DFT results

FeMgO2 [C2/m]
functional: revPBE
remark: not the ground state
net magnetic moment μ: 0.00 μB/atom

Mn9InGa2 [P-62m], -1% biaxial strain in the (0001) plane
functional: DFT-LDA
net magnetic moment μ: 0.29 μB/atom

rhombohedral Fe3In2 [R-3m, rhombohedral], -0.5% (0001) biaxial strain
functional: vdW-DF-C09
net magnetic moment μ: 1.16 μB/atom

Ru2Co3Al5 [P-6m2]
functional: DFT (PBE)
net magnetic moment μ: 0.19 μB/atom

MnCoNi2 [Pmmm]
functional: rev-vdW-DF2
net magnetic moment μ: 0.00 μB/atom

tetragonal BiFeO3, 3 GPa
functional: r2SCAN meta-GGA
net magnetic moment μ: 0.00 μB/atom
measured: BiFeO3 (perovskite): saturation moment per atom 0.01 μB (in a saturating field, 5 K, weak ferromagnetism of canted antiferromagnet, epitaxial film, SQUID magnetometry)

HfVS4, sheet, +0.8% in-plane uniaxial strain perpendicular to the shortest lattice vector
functional: DFT (PBE)
net magnetic moment μ: 0.17 μB/atom

BiVSe4 [P-6m2]
functional: DFT-LDA
net magnetic moment μ: 0.13 μB/atom

rhombohedral MnBi2Se2Te2 [R3m, rhombohedral], +2% (0001) biaxial strain
functional: PBE+D3(BJ)
net magnetic moment μ: 0.71 μB/atom

NbTi2VS8 [P2/m]
functional: DFT-LDA
net magnetic moment μ: 0.07 μB/atom

austenitic Ni2MnGa
functional: DFT (PBE)
net magnetic moment μ: 1.03 μB/atom
measured: saturation moment per atom 1 μB (bulk samples)

Fe6GaSn [P-6m2], at 2.5 GPa
functional: DFT (PBE)
net magnetic moment μ: 1.64 μB/atom

VTe2, sheet
functional: LDA (VWN)
net magnetic moment μ: 0.32 μB/atom

B2 MnHg
functional: AM05+SOC
net magnetic moment μ: 0.00 μB/atom

orthorhombic TiV2NbO8 [Cmmm, orthorhombic], +1.2% (100) biaxial strain
functional: DFT (PBEsol)
net magnetic moment μ: 0.25 μB/atom

L10 CoPd
functional: r2SCAN meta-GGA
net magnetic moment μ: 1.20 μB/atom
measured: CoPd (Fm-3m): saturation moment per atom 1.16 μB (extrapolated to 0 K and infinite field, magnetic induction)

tetragonal RbK2Mn2F7 [I4/mmm, tetragonal], +0.5% (001) biaxial strain
functional: r2SCAN meta-GGA
remark: not the ground state
net magnetic moment μ: 0.83 μB/atom

FePtCo6 [P4/mmm]
functional: DFT (PBEsol)
net magnetic moment μ: 1.60 μB/atom

orthorhombic MnFe2Pd [Pmmm, orthorhombic], with the lattice vectors of MnFe2Ni
functional: PBE+D2
remark: doubtful
net magnetic moment μ: 0.60 μB/atom

orthorhombic WMn [Cmmm, orthorhombic]
functional: rSCAN
net magnetic moment μ: 1.01 μB/atom

NiCl2, sheet, on the lattice of ZnCl2
functional: DFT (PBEsol)
net magnetic moment μ: 0.67 μB/atom

rhombohedral CoCu3 [R-3m, rhombohedral], -4.5% (11-20) biaxial strain
functional: LAK
net magnetic moment μ: 0.46 μB/atom

monoclinic IrCo [Pm, monoclinic], biaxially strained by -3% in the (010) plane, cell otherwise fixed
functional: DFT (PBE)
net magnetic moment μ: 0.70 μB/atom

Fe3AlH [Pm-3m]
functional: LAK
net magnetic moment μ: 1.57 μB/atom

orthorhombic MoSiO4 [Cmmm, orthorhombic]
functional: DFT (PBE)
net magnetic moment μ: 0.00 μB/atom

VOBr, sheet, on the lattice of TiOBr
functional: HSE06 hybrid DFT
net magnetic moment μ: 0.67 μB/atom

hexagonal InVS2Se2 [P-6m2, hexagonal]
functional: DFT (PBE)
net magnetic moment μ: 0.10 μB/atom

hexagonal ordered MnSe0.5Te0.5 [P-6m2, hexagonal], biaxially strained by +2.4% in the (0001) plane, cell otherwise fixed
functional: DFT (PBEsol)
net magnetic moment μ: 0.00 μB/atom

FeVO4-II
functional: DFT (PBEsol)
net magnetic moment μ: 0.78 μB/atom

hexagonal Cr4AlPbC2 [P-6m2, hexagonal]
functional: LAK
net magnetic moment μ: 0.74 μB/atom

trigonal Ba2GeVS6 [P-3m1, trigonal]
functional: DFT (PBEsol)
net magnetic moment μ: 0.10 μB/atom

MnCuSb [F-43m], on the lattice of MnPtSb
functional: DFT (PBE)
net magnetic moment μ: 1.54 μB/atom